Crystal & Space group & Case & Method & Remark & Anisotropic ¹⁸³W hyperfine coupling constant b (A∥ = a + 2b) [MHz] \\
\hline
ordered Hf$_{0.5}$Zr$_{0.5}$O$_2$ & Pc & F–W defect pair (FO–WHf), polar orthorhombic phase, Hf and Zr in alternate (001) planes, charge +1, spin 1, on the O site with 2 Hf and 1 Zr at a mean 2.11 Å, about C1 symmetry, nucleus: W with 6 O at 2.02 to 2.22 Å and 1 F at 2.14 Å, part of the defect and with the most spin & DFT-HSE06 & transition-metal guests' couplings missed their lab check; the orbital term is left out, and may be large; the isotropic part lacks core polarization; in a test radical the isotropic part was over 25% off the all-electron value & 9.52 \\
monoclinic HfO$_2$ & - & Sr–W defect pair (SrHf–WHf), charge +1, spin 1/2, about C1 symmetry, nucleus: W with 7 O at 1.80 to 2.24 Å, part of the defect, 3.87 Å from the atom with the most spin & DD-PBE0 on HSE06 geometries & transition-metal guests' couplings missed their lab check; this charge is never the stable one; the isotropic part lacks core polarization & 0.04 \\